Computed values

Within AM05, germanium incorporated on the arsenic sublattice in Cd₃AsI₃ (space group Pm) (1 out of 4) (remark: doubtful: it includes the strain energy of another functional's geometry) is found to have a substitution energy of 1.62 eV. Within MS1, Si substituting for P (site 1 of 3) in In7N3P3As (space group Cm) (1 in 6) (remark: doubtful: it includes the strain energy of another functional's geometry) is found to have a substitution energy of 1.78 eV. Ruthenium incorporated on the tantalum sublattice in tantalum disilicide (space group P3₁12) (1 out of 9) was studied in SCAN+rVV10 (remark: doubtful: it includes the strain energy of another functional's geometry), where its substitution energy equals 0.42 eV. Within r2SCAN+rVV10, iron incorporated on the tungsten sublattice in hexagonal tungsten carbide (space group P6̄m2) (1 out of 18) (remark: doubtful: it includes the strain energy of another functional's geometry) is found to have a substitution energy of 2.59 eV. Copper incorporated on the manganese sublattice in Ca₂MnSe₃ (space group Cmcm) (1 out of 6) was studied in PET-OMat-S (machine-learned potential), where its substitution energy equals 0.34 eV. Within PBEsol, As substituting for Se in Ca4SeTe3 (space group Cmmm) (1 in 4) is found to have a substitution energy of 2.66 eV. La substituting for Y in YCuSe2 (space group P21/c) (1 in 8) was studied in PBEsol, where its substitution energy equals -0.27 eV. V substituting for Si in monoclinic Cu2SiS3 (space group Cc) (1 in 6) was studied in r2SCAN+rVV10, where its substitution energy equals -0.82 eV.